DFT results

Zr3TaS8 (zirconium tantalum sulfide) in R-3m was studied in r2SCAN+rVV10 (remark: metallic, and in good metals electrons carry most of the heat), where its Pugh's ductility index (B/G) equals 1.80, its longitudinal elastic wave velocity (vl) equals 3.99 km/s, its transverse sound velocity equals 2.25 km/s, its mean acoustic wave velocity equals 2.50 km/s, its T_Debye equals 265 K and its minimum lattice thermal conductivity equals 0.60 W/(m K).
Within r2SCAN+rVV10, rock-salt sodium iodide is found to have a Pugh's ductility index (B/G) of 1.72, a longitudinal elastic wave velocity (vl) of 2.97 km/s, a transverse sound velocity of 1.70 km/s, a mean acoustic wave velocity of 1.89 km/s, a T_Debye of 176 K and a minimum lattice thermal conductivity of 0.35 W/(m K). Experimentally, NaI (Fm-3m) has a longitudinal speed of sound of 2.72 km/s (298 K), a transverse speed of sound of 1.518 km/s (NaCl structure, polycrystal, derived from elastic constants and density, VRH average) and a Debye temperature of 156.1 K (NaCl structure, from elastic constants, zero pressure).
Ti3CuGa3 intermetallic in C2/m was studied in r²SCAN (remark: metallic, and in good metals electrons carry most of the heat), where its Pugh's ductility index (B/G) equals 1.95, its longitudinal elastic wave velocity (vl) equals 5.73 km/s, its transverse sound velocity equals 3.16 km/s, its mean acoustic wave velocity equals 3.52 km/s, its T_Debye equals 422 K and its minimum lattice thermal conductivity equals 1.1 W/(m K).
Within r2SCAN+rVV10, Pr6CoBr10 (praseodymium cobalt bromide) in P-1 is found to have a Pugh's ductility index (B/G) of 1.87, a longitudinal elastic wave velocity (vl) of 2.56 km/s, a transverse sound velocity of 1.43 km/s, a mean acoustic wave velocity of 1.59 km/s, a T_Debye of 146 K and a minimum lattice thermal conductivity of 0.29 W/(m K).
YScIrCu intermetallic in F-43m was studied in r²SCAN (remark: metallic, and in good metals electrons carry most of the heat), where its Pugh's ductility index (B/G) equals 3.13, its longitudinal elastic wave velocity (vl) equals 4.39 km/s, its transverse sound velocity equals 2.08 km/s, its mean acoustic wave velocity equals 2.34 km/s, its T_Debye equals 263 K and its minimum lattice thermal conductivity equals 0.68 W/(m K).
Within r²SCAN, Au7Ga intermetallic in Fm-3m (remark: metallic, and in good metals electrons carry most of the heat) is found to have a Pugh's ductility index (B/G) of 10.9, a longitudinal elastic wave velocity (vl) of 3.07 km/s, a transverse sound velocity of 0.88 km/s, a mean acoustic wave velocity of 1.00 km/s, a T_Debye of 115 K and a minimum lattice thermal conductivity of 0.40 W/(m K).
Within r²SCAN, NiGaSi (nickel gallium silicide) in P4/nmm (remark: metallic, and in good metals electrons carry most of the heat) is found to have a Pugh's ductility index (B/G) of 2.80, a longitudinal elastic wave velocity (vl) of 5.88 km/s, a transverse sound velocity of 2.90 km/s, a mean acoustic wave velocity of 3.25 km/s, a T_Debye of 404 K and a minimum lattice thermal conductivity of 1.1 W/(m K).
GdScGeH in I4/mmm was studied in r²SCAN (remark: metallic, and in good metals electrons carry most of the heat), where its Pugh's ductility index (B/G) equals 1.32, its longitudinal elastic wave velocity (vl) equals 4.93 km/s, its transverse sound velocity equals 3.02 km/s, its mean acoustic wave velocity equals 3.34 km/s, its T_Debye equals 380 K and its minimum lattice thermal conductivity equals 0.89 W/(m K).